Ruddlesden-Popper Sr3Ti2O7 with 2 K for Sr and 2 Ta for Ti in 2 formula units, lowest arrangement found, stress-free, space group C2, the ideal Ruddlesden-Popper cell's axes a ≤ b, single domain at 0 K and fixed strain by r2SCAN+rVV10 with PBEsol's Born charges and ε∞ (remark: this method missed its lab check) → large-signal permittivity along a over ±1 MV/cm 75.1, dielectric polarisation induced along a by a 1 MV cm⁻¹ field 6.56 μC/cm², energy storage density at 1 MV/cm along the a axis 3.13 J/cm³
TiO<sub>2</sub> in the rutile structure, monodomain P42/mnm phase in a (001) film, in-plane lattice taken 25% of the way from unstrained to that of IrO<sub>2</sub>, ideal rutile axes a ≤ b, fixed cell at 0 K by DFT-LDA (remark: the same calculation in r2SCAN+rVV10 missed its lab check; undoped rutile TiO2 comes out much too soft) → effective dielectric constant perpendicular to the film plane over a ±1 MV/cm field range 243, out-of-plane polarization change ΔP<sub>⊥</sub> under an applied field of 1 MV/cm 21.45 μC/cm², electrostatic energy density stored at 1 MV/cm along the film normal 9.93 J/cm³
Zr-substituted anatase TiO<sub>2</sub> (6 Zr on Ti sites per 8 formula units), one unstressed quasirandom P-1 supercell, prototype anatase axes ordered a ≤ b, constant-strain values for one domain at 0 K by DFT-LDA (remark: the same calculation in r2SCAN+rVV10 missed its lab check) → dielectric constant along b between fields of ±1 MV/cm 23.8, induced polarization ΔP along b at E = 1 MV/cm 2.02 μC/cm², stored energy density U under an electric field of 1 MV/cm along b 1.01 J/cm³
SrTiO<sub>3</sub> perovskite (2 Y_Ti + 1 O vacancy per 8 f.u.), most stable configuration found, fully relaxed, P1 symmetry, pseudocubic a ≤ b ≤ c, clamped single-domain values at 0 K by GGA-PBEsol (remark: the same calculation in r2SCAN+rVV10 missed its lab check; the cell is polar, so this may be a frozen ferroelectric's response; omits the quantum motion that keeps real SrTiO3 non-polar) → large-signal permittivity along a over ±1 MV/cm 35.6, induced polarization along the a axis at 1 MV/cm for the stiffer field polarity 2.82 μC/cm², energy storage density at 1 MV/cm along the a axis, in the stiffer sense 1.37 J/cm³, P<sub>ind</sub> at 1 MV/cm along the more polarizable of +a and −a 3.32 μC/cm², a-axis stored energy density U at 1 MV/cm for the softer polarity 1.72 J/cm³
perovskite SrTiO3 with 4 Ba for Sr in 8 formula units, one quasi-random cell, (001) film clamped to the lattice of SrVO3, space group P42mc, pseudocubic axes a ≤ b, single domain at 0 K and fixed strain by r2SCAN+rVV10 with PBEsol's Born charges and ε∞ (remark: this method missed its lab check; for one orientation of the dopants; the cell is polar, so this may be a frozen ferroelectric's response; omits the quantum motion that keeps real SrTiO3 non-polar) → effective dielectric constant perpendicular to the film plane over a ±1 MV/cm field range 20.8, induced polarization along the film normal at E = 1 MV/cm (stiffer bias polarity) 1.72 μC/cm², capacitive energy density at 1 MV/cm (E ⊥ film plane, stiffer bias direction) 0.85 J/cm³
rutile TiO2, (100) film clamped to the lattice of MoO2, space group C2, the ideal rutile cell's axes, single domain at 0 K and fixed strain by r2SCAN+rVV10 with PBEsol's Born charges and ε∞ (remark: this method missed its lab check; undoped rutile TiO2 comes out much too soft) → effective dielectric constant perpendicular to the film plane over a ±1 MV/cm field range 79.4, out-of-plane polarization change ΔP<sub>⊥</sub> under an applied field of 1 MV/cm 6.94 μC/cm², electrostatic energy density stored at 1 MV/cm along the film normal 3.54 J/cm³
rutile-type TiO<sub>2</sub> with 1 Pb on the Ti sublattice and 2 F on the O sublattice per 8-formula-unit cell, stress-free orthorhombic cell (Imm2), most stable ordering examined, axes of the rutile prototype with a ≤ b, constant-strain values for one domain at 0 K by GGA-PBEsol (remark: the same calculation in r2SCAN+rVV10 missed its lab check; undoped rutile TiO2 comes out much too soft) → dielectric constant along b between fields of ±1 MV/cm 36.3, induced polarisation along the b axis at 1 MV/cm, in the stiffer sense 3.10 μC/cm², stored energy density at 1 MV/cm along the b axis for the stiffer field polarity 1.54 J/cm³, b-axis polarisation at 1 MV/cm relative to zero field (softer sense) 3.15 μC/cm², volumetric capacitive energy density at 1 MV cm⁻¹ along b, for the field sign giving the larger induced polarization 1.57 J/cm³
perovskite polymorph of BaTiO<sub>3</sub>, (111) film clamped to the lattice of SrRuO3, space group R3m, pseudocubic axes a ≤ b ≤ c, single domain at 0 K and fixed strain by r2SCAN+rVV10 with PBEsol's Born charges and ε∞ (remark: this method missed its lab check; the cell is polar, so this may be a frozen ferroelectric's response) → effective dielectric constant perpendicular to the film plane over a ±1 MV/cm field range 51.5, induced polarization along the film normal at E = 1 MV/cm (stiffer bias polarity) 3.84 μC/cm², capacitive energy density at 1 MV/cm (E ⊥ film plane, stiffer bias direction) 1.83 J/cm³
rutile (001) TiO<sub>2</sub>/HfO<sub>2</sub> SL, cation planes per layer: 2/2, stress-free, SG I-4, axes: ideal rutile with a ≤ b, single domain, const. strain, T = 0 K by GGA-PBEsol (remark: the same calculation in r2SCAN+rVV10 missed its lab check; functionals give different space groups; undoped rutile TiO2 comes out much too soft) → k value normal to the layers between fields of ±1 MV/cm 56.8, change in cross-plane polarization from 0 to 1 MV/cm 4.94 μC/cm², energy storage density at 1 MV/cm perpendicular to the layers 2.46 J/cm³
rutile-type TiO<sub>2</sub> with 2 La on the Ti sublattice and 2 Cl on the O sublattice per 8-formula-unit cell, most stable configuration found, fully relaxed cell, P1 symmetry, parent rutile axes a ≤ b, monodomain response at 0 K and fixed strain by r2SCAN+rVV10 with PBEsol's Born charges and ε∞ (remark: this method missed its lab check; the rutile cell is probably only metastable; the rutile cell is partly reconstructed; undoped rutile TiO2 comes out much too soft) → large-signal permittivity along a over ±1 MV/cm 31.1, induced polarization along the a axis at 1 MV/cm for the stiffer field polarity 2.64 μC/cm², energy storage density at 1 MV/cm along the a axis, in the stiffer sense 1.33 J/cm³, P<sub>ind</sub> at 1 MV/cm along the more polarizable of +a and −a 2.69 μC/cm², a-axis stored energy density U at 1 MV/cm for the softer polarity 1.33 J/cm³
perovskite polymorph of BaSnO<sub>3</sub>, (001)-oriented film under -1% biaxial strain, space group I4/mcm, pseudocubic axes with a ≤ b, single domain, 0 K, constant strain by GGA-PBEsol (remark: not checked against measurements; functionals give different space groups) → effective dielectric constant perpendicular to the film plane over a ±1 MV/cm field range 21.3, out-of-plane polarization change ΔP<sub>⊥</sub> under an applied field of 1 MV/cm 1.80 μC/cm², electrostatic energy density stored at 1 MV/cm along the film normal 0.90 J/cm³
anatase TiO2 with 2 In for Ti and 2 interstitial H in 8 formula units, lowest arrangement found, stress-free, space group P1, the ideal anatase cell's axes a ≤ b, single domain at 0 K and fixed strain by GGA-PBEsol (remark: the same calculation in r2SCAN+rVV10 missed its lab check) → dielectric constant along b between fields of ±1 MV/cm 66.7, induced polarisation along the b axis at 1 MV/cm, in the stiffer sense 5.73 μC/cm², stored energy density at 1 MV/cm along the b axis for the stiffer field polarity 2.77 J/cm³, b-axis polarisation at 1 MV/cm relative to zero field (softer sense) 5.90 μC/cm², volumetric capacitive energy density at 1 MV cm⁻¹ along b, for the field sign giving the larger induced polarization 2.84 J/cm³
a (110) superlattice of rock-salt MgO and CaO, 3 and 1 cation planes in turn, stress-free, space group Pmmm, pseudocubic axes a ≤ b, single domain at 0 K and fixed strain by r2SCAN+rVV10 with PBEsol's Born charges and ε∞ (remark: not checked against measurements; r2SCAN+rVV10 misses the rise in permittivity seen in real (Be,Mg)O films) → k value normal to the layers between fields of ±1 MV/cm 12.7, change in cross-plane polarization from 0 to 1 MV/cm 1.03 μC/cm², energy storage density at 1 MV/cm perpendicular to the layers 0.53 J/cm³
rutile-type TiO<sub>2</sub> with 1 Sc and 1 Ta substituted on the Ti sublattice per 8-formula-unit cell, most stable configuration found, fully relaxed cell, P1 symmetry, parent rutile axes a ≤ b, monodomain response at 0 K and fixed strain by GGA-PBEsol (remark: the same calculation in r2SCAN+rVV10 missed its lab check; functionals give different space groups; seems to include a switch that may be irreversible; the cell is polar, so this may be a frozen ferroelectric's response; undoped rutile TiO2 comes out much too soft) → dielectric constant along b between fields of ±1 MV/cm 189, induced polarisation along the b axis at 1 MV/cm, in the stiffer sense 13.65 μC/cm², stored energy density at 1 MV/cm along the b axis for the stiffer field polarity 6.40 J/cm³, b-axis polarisation at 1 MV/cm relative to zero field (softer sense) 19.58 μC/cm², volumetric capacitive energy density at 1 MV cm⁻¹ along b, for the field sign giving the larger induced polarization 5.90 J/cm³
rutile TiO2 with 1 La for Ti and 1 V for Ti in 8 formula units, lowest arrangement found, stress-free, space group P1, the ideal rutile cell's axes a ≤ b, single domain at 0 K and fixed strain by DFT-LDA (remark: the same calculation in r2SCAN+rVV10 missed its lab check; the rutile cell is partly reconstructed; the cell is polar, so this may be a frozen ferroelectric's response; undoped rutile TiO2 comes out much too soft) → c-axis relative permittivity between −1 and +1 MV/cm 41.6, P(1 MV/cm) − P(0) along c in the stiffer sense 3.50 μC/cm², stored energy density at 1 MV/cm along c (stiffer field polarity) 1.73 J/cm³, ΔP<sub>c</sub> at 1 MV/cm (E ∥ c, softer sense) 3.69 μC/cm², c-axis energy storage density (ESD) at 1 MV/cm for the softer polarity 1.85 J/cm³
Ruddlesden-Popper phase Sr<sub>2</sub>TiO<sub>4</sub>, (001)-oriented single-domain I4/mmm film, misfit strain u<sub>m</sub> = -1%, parent RP axes ordered a ≤ b, 0 K, fixed-strain boundary conditions by r2SCAN+rVV10 with PBEsol's Born charges and ε∞ (remark: this method missed its lab check) → effective dielectric constant perpendicular to the film plane over a ±1 MV/cm field range 20.1, out-of-plane polarization change ΔP<sub>⊥</sub> under an applied field of 1 MV/cm 1.69 μC/cm², electrostatic energy density stored at 1 MV/cm along the film normal 0.85 J/cm³